Task: estimate the optB88-vdW//rev-vdW-DF2 result for Mo(CO)6 adsorbed on the Si-terminated (112) surface of tetragonal MoSi2 (remark: the same calculation in rev-vdW-DF2 missed its lab check on binding energies; some starts fell apart, so it may be short-lived).
Answer: free energy of adsorption with harmonic vibrational contributions at 200 °C and 10 Pa 0.77 eV, free energy of adsorption with harmonic vibrational contributions at 300 °C and 10 Pa 1.06 eV and free energy of adsorption with harmonic vibrational contributions at 400 °C and 10 Pa 1.35 eV

Task: estimate the rev-vdW-DF2 result for an adlayer of iPr-dad on Ni-terminated δ-Ni2Si(100) (axes b < a < c) (1.57 nm² cell, iPr-dad: 1,4-diisopropyl-1,4-diazabutadiene).
Answer: φ (coverage 0.6 nm⁻²) 4.02 eV, q_Bader per adsorbate (average, 0.6 nm⁻²) -1.18 e, φ (coverage 1.3 nm⁻²) 3.44 eV, q_Bader per adsorbate (average, 1.3 nm⁻²) -1.23 e, φ (coverage 2.5 nm⁻²) 3.42 eV and q_Bader per adsorbate (average, 2.5 nm⁻²) -0.58 e

Task: estimate the scalar-relativistic LDA result for a two-atom system of uncharged He and Ba in free space (lowest electronic state found, head-on collision, by centre-of-mass energy) (remark: not checked against measurements).
Answer: r_min(E = 1000 eV) 0.2948 angstrom and r_min(E = 3000 eV) 0.1713 angstrom

Q: What does LAK on r2SCAN geometries give for an H atom (of a hydroxyl; nearest O at 0.975 and 2.18 Å; its O has Ga at 1.91 Å (which has 4 O), Zn at 2.02 Å (4 O), In at 2.53 Å (5 O)) at interstitial H (charge +1; as a hydroxyl; nearest metals Ga at 2.4 Å, Zn at 2.5 Å, Ga at 2.9 Å, In at 3.0 Å and In at 3.0 Å) in amorphous oxide with a metal composition of In:Ga:Zn = 1:3:2 (remark: such values missed their lab check, which had only other elements; a learned potential made the glass)?
A: The ²H QCC (C_Q) is 0.266 MHz and the quadrupolar asymmetry parameter η_Q is 0.07.

Q: What does PBE0-D3(BJ) give for the gas-phase reaction WO2Cl2 + SiH4 → WO2HCl + SiH3Cl?
A: The imaginary frequency of the transition state (absolute value) is 285 cm⁻¹, the TS Si-H bond distance (cleaving bond) is 1.698 angstrom, the TS W-Cl bond distance (cleaving bond) is 2.489 angstrom, the d(W-H) of the forming bond in the transition state is 1.809 angstrom and the d(Cl-Si) of the forming bond in the transition state is 2.393 angstrom.

Q: What does r2SCAN+rVV10 give for w-AlN:B with B at 4.17% of cation sites ((0001) film at -3% biaxial strain, one quasi-random Al46B2N48 cell, single domain) (remark: this method missed its lab check)?
A: The effective d33 of a film clamped by its substrate, along the film normal is 1.93 pm/V.

Q: What does ωB97M-V//PBE0-D3(BJ) give for the gas-phase reaction ZnMe → Zn + Me?
A: The bond dissociation enthalpy, ΔH_298 is 68.7 kJ mol⁻¹, the reaction Gibbs free energy at 298 K and 1 bar is 39 kJ mol⁻¹, the reaction Gibbs free energy at 500 K and 1 bar is 18 kJ mol⁻¹ and the reaction Gibbs free energy at 700 K and 1 bar is -4 kJ mol⁻¹.

Q: What does B2GP-PLYP-D3(BJ)//ωB97X-D3(BJ) give for the gas-phase dissociative ionization e⁻ + BClBr2 → BBr2 + Cl⁺ + 2 e⁻ (remark: not checked against measurements)?
A: The 0 K thermochemical threshold energy is 17.85 eV.

Q: What does r2SCAN+rVV10 give for MoCl5 adsorbed on bare β-Mo2N(001) (coverage 0.69 per nm², intact) (remark: this method missed its lab check; the surface is metastable, as it has a lower form)?
A: The adsorption energy (negative if bound) is -7.23 eV.

Q: What does DFT-HSE06 give for wurtzite AlN co-doped with Zn (4.17% of cation sites) and Sn (4.17% of cation sites) (stress-free, one quasi-random Al44Zn2Sn2N48 cell, single domain) (remark: not checked against measurements)?
A: The piezoelectric coefficient e33 is 1.51 C/m², the piezoelectric coefficient e31 is -0.60 C/m², the piezoelectric coefficient e15 is -0.34 C/m² and the effective e31 of a clamped film is -1.04 C/m².

Q: What does DFT-r2SCAN give for Co_Si in 4H-silicon carbide in P6_3mc (on the hexagonal site of Si, net spin 1 μB at charge 0 and 2 μB at charge -1, in a metastable form at charge -1)?
A: The generalised configuration coordinate offset ΔQ between the 0 and -1 charge states is 0.85 amu^½ Å and the ΔR_max between charge states 0 and -1 is 0.09 angstrom.

Q: What does DFT-r2SCAN give for an O atom (bonded to 2 In and 1 Ga; 2.76 Å from the defect) at an O vacancy holding one H (charge +1; as H on metal; the missing O was bonded to 1 In and 2 Ga; nearest metals Ga at 1.7 Å, In at 2.2 Å, Ga at 2.4 Å, Ga at 2.7 Å and Ga at 3.5 Å) in indium gallium oxide (amorphous, 3 In per 1 Ga) (remark: such values missed their lab check; a learned potential made the glass)?
A: The electric quadrupole coupling constant C_Q of the O-17 nucleus is 4.71 MHz and the quadrupolar asymmetry parameter η_Q is 0.32.

Task: estimate the rev-vdW-DF2 result for the band of the bend of OH bonded to two Al and Hf (the 3rd highest in wavenumber of 3 such; one mode per cell) at the reacting site after the step O-H* + O-HfCl3* → (O)2HfCl2* + HCl (earlier: HfCl4 binds at O-H and loses Cl as HCl) on surface-hydroxylated α-Al2O3(0001) with bridge-bonded OH at an areal density of 15.3 nm⁻² (1.4 nm² cell) (remark: not checked against measurements; the product may have lower forms).
Answer: IR intensity per cell with the field normal to the surface 2.7 km/mol

Task: estimate the DFT-r2SCAN result for an O atom (bonded to 1 In and 2 Ga; 3.91 Å from the defect) at interstitial H (charge -1; as H on metal; nearest metals Ga at 1.7 Å, In at 2.0 Å, In at 2.7 Å, Ga at 3.1 Å and Ga at 3.1 Å) in amorphous InGaZnO4 (cooled at 270 K/ps) (remark: such values missed their lab check; a learned potential made the glass; usually not the lowest form at this charge).
Answer: electric quadrupole coupling constant C_Q of the O-17 nucleus 5.74 MHz and quadrupolar asymmetry parameter η_Q 0.22

Q: What does r2SCAN-D4/SMD//B3LYP-D4 give for the aqueous oxidation of the Si-Ge bond of SiF3-GeH3 (a cluster model of SiGe) by HO2⁻ (3 further explicit waters, etchant at 1 mol/L, multistep oxidation) (remark: this method missed its lab check; ωB97M-V's barriers for Ge and SiGe are far above those from measured etch rates)?
A: The largest free energy barrier at 25 °C measured from the reactants or any preceding minimum is 18.6 kJ mol⁻¹ and the log10 of the Eyring rate constant per bond (s⁻¹) at 25 °C and 1 M etchant is 9.5.

Q: What does PBEsol on r2SCAN geometries give for Ti_Al at the (111) CTB in scandium trialuminide (Al3Sc) in Pm-3m (remark: not checked against measurements)?
A: The ΔE_seg (site adjacent to the fault plane, nearest position, negative = segregation favored) is -0.045 eV and the minimum segregation energy among sites near the fault, negative if attractive is -0.088 eV.

Task: estimate the B2GP-PLYP-D3(BJ)//ωB97X-D3(BJ) result for the gas-phase ion-pair formation e⁻ + ZnCp2 → ZnCp⁺ + Cp⁻ + e⁻ (remark: not checked against measurements).
Answer: 0 K thermochemical threshold energy 8.26 eV

Q: What does DFT-HSE06 give for H_i in ordered Hf0.5Zr0.5O2 in Pc (polar orthorhombic phase, Hf and Zr in alternate (001) planes, charge 0, spin 1/2, about C1 symmetry, nucleus: Zr with 7 O at 2.03 to 2.29 Å, 3.55 Å from the atom with the most spin) (remark: hardly checked against measurements for such a metal; this charge is never the stable one; the orbital term is left out, and may be large; the isotropic part lacks core polarization)?
A: The anisotropic component (A∥ − A_iso)/2 of the ⁹¹Zr hyperfine tensor is -0.70 MHz.

Q: What does r2SCAN+rVV10 give for the reaction SiMe3(NMe2) → SiMe3* + NMe2* (dissociative adsorption) on bare α-quartz SiO2(0001), closed by siloxane bridges (1.44 nm² cell) (remark: not checked against measurements; may be largely strain)?
A: The reaction energy relative to the separated reactants is 2.91 eV.

Q: What does r2SCAN+rVV10 give for wurtzite AlN with Zn on 16.7% of the cation sites and Ti on 16.7% of the cation sites (stress-free, one quasi-random Al32Zn8Ti8N48 cell)?
A: The clamped static relative permittivity perpendicular to the c axis is 9.90 and the static dielectric constant along c at fixed strain is 12.30.

Task: estimate the PBEsol ΔSCF on r2SCAN+rVV10 geometries result for an O atom (bonded to Ru, and to 2 Ru of the surface; one of 2 alike) of intact adsorbed RuO4 on clean Ru(0001) (coverage 0.99 per nm²) (remark: not checked against measurements; partly dissociated, with a bond stretched by over 18%; at best metastable, as a reacted form is lower).
Answer: O 1s binding energy shift relative to O bonded to Ru in gas-phase RuO4 (work function of the adsorbate-free surface added) -4.27 eV

Task: estimate the DFT-r2SCAN result for P_i in copper (Cu) in Fm-3m (another low site, P next to 7 Cu, 1.56 Å from the nearest ideal Cu site) (remark: rough, from a coarse k-mesh).
Answer: relaxation volume ΔV_rel 22.5 Å3

Q: What does ωB97M-V//ωB97X-D3(BJ) give for the gas-phase dissociation GaH(OH)⁺ → GaH + OH⁺ (remark: not checked against measurements)?
A: The D(0 K) is 8.58 eV.

Task: estimate the CCSD(T)//ωB97X-D3(BJ) result for the reaction Al(CF3)Cl(g) + e⁻ → Al(CF3)(g) + Cl⁻(g) (remark: not checked against measurements).
Answer: 0 K thermochemical threshold energy -0.19 eV

Task: estimate the transition-state theory on rev-vdW-DF2//r2SCAN+rVV10 (no better than guessing on published processes) result for the initial uptake of tricarbonyl(trimethylenemethane)ruthenium after the inhibitor bis(dimethylamino)dimethylsilane (100 Pa; a full layer wherever it stays) on bare C54-TiSi2(001) versus methylated amorphous SiO2 (a model of SiOCH), with 2.8 Si-CH3 and 1.4 OH per nm² (precursor at 10 Pa) (remark: this method missed its lab check on sticking probabilities; first steps on ideal surfaces, not a film's selectivity; one patch of a glass that a learned potential made; the slab has a lower form; the slab may have a lower form; this approach missed its lab check on selectivity; uptake on SiOCH may be too high; uptake on TiSi2(001) may be too high).
Answer: orders of magnitude in uptake-rate ratio, TiSi2(001) over SiOCH, at 250 °C 19.1 and orders of magnitude in uptake-rate ratio, TiSi2(001) over SiOCH, at 350 °C 16.7

Q: What does DFT-r2SCAN give for V_O in a-In-Ga-Zn-O (In:Ga:Zn = 3:1:2) (mean over samples, Fermi level at the conduction band minimum, against ½O2) (remark: a learned potential made the glass; not checked against measurements)?
A: The E_form,min + E_mig (long-range), charge +2 is 2.83 eV.

Q: What does DFT-r2SCAN give for an In atom (bonded to 5 O; to 6 O without the defect; 2.89 Å from the defect) at interstitial H (charge -1; as H on metal; nearest metals Zn at 1.7 Å, In at 1.9 Å, In at 2.9 Å, Zn at 3.1 Å and In at 3.5 Å) in amorphous oxide with a metal composition of In:Ga:Zn = 5:1:3 (remark: not checked against measurements; a learned potential made the glass; usually not the lowest form at this charge; includes a lasting rearrangement of the glass; without the cell's charged background, about 0.2 eV higher per unit of positive charge; with the core hole its sign may differ)?
A: The initial-state ΔBE(In 1s) vs. the In mean in the defect-free film is 0.04 eV and the In 1s BE shift (initial state only, same atom, defective minus pristine) is 0.40 eV.

Q: What does rev-vdW-DF2 give for TiAl(110) (γ phase, Al termination) with In on one top-plane Al site (indices of the four-atom cell) (remark: this method missed its lab check on pure metals)?
A: The energy change on replacing one aluminum atom with indium drawn from gaseous InH3 less 3/2 H2, the removed atom going to solid aluminum is -2.18 eV and the segregation energy relative to the equivalent site 5.5 Å below the surface (negative if this site is favored) is -0.67 eV.

Task: estimate the LAK with a full core hole on r2SCAN geometries result for an O atom (neighbours Zn at 1.94 Å (which has 4 O), Zn at 2.00 Å (4 O), In at 2.12 Å (6 O), In at 2.15 Å (6 O)) in indium zinc oxide (amorphous, 1 In per 3 Zn) (defect-free, quenched sample 4, 1 eV broadening, energy scale calibrated to ZnO's measured peak) (remark: such values missed their lab check; a learned potential made the glass).
Answer: O K-edge absorption onset at a cross section of 0.25 Mb 532.42 eV, centre of gravity of the oxygen K-edge X-ray absorption spectrum over 528–548 eV 538.52 eV, O K-edge XAS peak position (1st of 2 peaks) 534.3 eV and O K-edge absorption peak energy (2nd of 2 peaks) 538.2 eV

Task: estimate the optB88-vdW on rev-vdW-DF2 geometries result for an ordered monolayer of the phosphonic acid C8H19O3P (R-PO(OH)2 → RPO3H* + H*, R = octyl, H* on a surface anion) on pristine m-HfO2(001) (2.53 molecules per nm², 2 per cell) (remark: this kind of calculation missed its lab check; such changes were mostly too negative; protons moved, so the layer isn't quite the equation's product; includes a rearrangement of the surface).
Answer: coating-induced work function change Δφ from the vacuum level shift under flat-band conditions -2.09 eV

Task: estimate the r2SCAN+rVV10//rev-vdW-DF2 result for CH2N on the Si-terminated (111) surface of C54-phase TiSi2 (remark: the same calculation in rev-vdW-DF2 missed its lab check).
Answer: formation energy taking CH4(g), NH3(g) and H2(g) as reference states 1.45 eV

Q: What does RPBE on r2SCAN geometries give for Pt_Co in cobalt disilicide (CoSi2) in Fm-3m (rich limits set by the pure elements or spontaneous vacancies, ignoring other compounds) (remark: not checked against measurements)?
A: The Pt impurity formation energy in the Co-rich limit, referenced to bulk Pt is -0.01 eV and the Pt impurity formation energy in the Si-rich limit, referenced to bulk Pt is -1.25 eV.